Computed values

At the HSE06 level, a neutral Rh$_\text{i}$ center in BaRhAl$_{6}$ (P4/mmm, tetragonal) (32 atoms per supercell, pure elements as reference) (remark: doubtful: it includes the strain energy of another functional's geometry) shows a defect formation enthalpy ΔH$_{f}$ of -2.08 eV.
At the r²SCAN level, a neutral Vac$_\text{Au}$ center in PdAu (Pmma, orthorhombic) (Au-rich limit, 32-atom supercell) shows a defect formation enthalpy ΔH$_{f}$ of 1.46 eV.
At the PBEsol level, a neutral Au$_\text{Ni}$ center in RhNiAuIn (F$\bar{4}$3m, cubic) (32 atoms per supercell, pure elements as reference) shows a defect formation enthalpy ΔH$_{f}$ of 0.17 eV.
At the PBEsol level, a neutral P$_\text{Pd}$ center (4-fold site) in La$_{2}$Pd$_{3}$AuP$_{4}$ (P$\bar{4}$m2, tetragonal) (40 atoms per supercell, pure elements as reference) shows a defect formation enthalpy ΔH$_{f}$ of 2.15 eV.
At the r2SCAN+rVV10 level, a neutral Ti-on-Ta antisite (6-fold site) in Ti3Ta3Si4 (C2) (30-atom cell, from the pure elements) shows a defect formation enthalpy ΔH$_{f}$ of -0.27 eV.
At the LDA level, a neutral Vac$_\text{N}$ center (next to 2 Ti and 4 Zr) in ordered Zr$_{0.75}$Ti$_{0.25}$N (Cmmm, orthorhombic) (32 atoms per supercell, pure elements as reference) (remark: doubtful: it includes the strain energy of another functional's geometry) shows a defect formation enthalpy ΔH$_{f}$ of 3.67 eV.
At the PBEsol level, a neutral Va$_\text{N}$ center (site 1 of 5) in TaNb$_{3}$VN$_{5}$ (Amm2, orthorhombic) (50 atoms per supercell, pure elements as reference) shows a defect formation enthalpy ΔH$_{f}$ of 4.01 eV.
At the PET-OMat-S (machine-learned potential) level, a neutral C interstitial in Ca4AuAg2 (R-3m) (28-atom cell, from the pure elements) shows a defect formation enthalpy ΔH$_{f}$ of 2.25 eV.
According to HSE06, a neutral In vacancy in Ti5In (P-62m) (36-atom cell, In-rich) (remark: doubtful: it includes the strain energy of another functional's geometry) has a defect formation enthalpy ΔH$_{f}$ of 3.45 eV.
According to PBEsol, a neutral Vac$_\text{Rh}$ center (site 4 of 4) in SrLa$_{3}$Rh$_{8}$ (R3m, rhombohedral) (36 atoms per supercell, pure elements as reference) has a defect formation enthalpy ΔH$_{f}$ of 1.88 eV.
According to MACE-MPA-0 (machine-learned potential), a neutral P$_\text{Ga}$ center (next to 1 N) in Ga$_{2}$Al$_{2}$NP$_{3}$ (P3m1, trigonal) (32 atoms per supercell, pure elements as reference) has a defect formation enthalpy ΔH$_{f}$ of 1.16 eV.
According to r2SCAN+D4, a neutral Vac$_\text{O}$ center (site 3 of 6) in K$_{2}$Cu$_{3}$Se$_{4}$O$_{12}$ (P$\bar{1}$, triclinic) (42 atoms per supercell, pure elements as reference) (remark: doubtful: it includes the strain energy of another functional's geometry) has a defect formation enthalpy ΔH$_{f}$ of 2.19 eV.